Computed values

Ag2MnSb2Se6 in C2/m | DFT-r2SCAN | average distance from the Se site to its first coordination shell: 2.776 Å
Se4WZn in C2/c | r2SCAN+rVV10 | average distance from the Se site to its first coordination shell: 2.500 Å
NbSe4Ti in C2/m | DFT-PBEsol | average distance from the Se site to its first coordination shell: 2.533 Å
Cd2Pd2PtSe8 in C2/m | DFT-r2SCAN | average distance from the Se site to its first coordination shell: 2.609 Å